Q: What does HSE06 give for Se on the O site in rock-salt MgO (neutral charge state)?
A: The direction-independent on-site spring constant k of selenium is 23.4 eV/Å².

Task: estimate the r2SCAN result for Se on C's site in C in Fd-3m (neutral).
Answer: Se self-force constant along the softest principal axis 29.5 eV/Å², intermediate principal on-site spring constant k_mid of selenium 45.5 eV/Å² and maximum principal value of the onsite force-constant tensor Φii of the selenium atom 45.5 eV/Å²

Q: What does r2SCAN give for a substitutional Se impurity in Ge-I (neutral charge state) (remark: rough, as its electronic state depends on the k-points; sensitive to a small gap between the defect's levels)?
A: The Se self-force constant along the softest principal axis is 5.1 eV/Å², the intermediate principal on-site spring constant k_mid of selenium is 5.1 eV/Å² and the maximum principal value of the onsite force-constant tensor Φii of the selenium atom is 6.1 eV/Å².